Simulation summary

HSE gives the (100) surface plane of SbOF3 (P-1) (top layer F, then F and F, from the bulk band edges) an E_vac − E_CBM of 6.22 eV.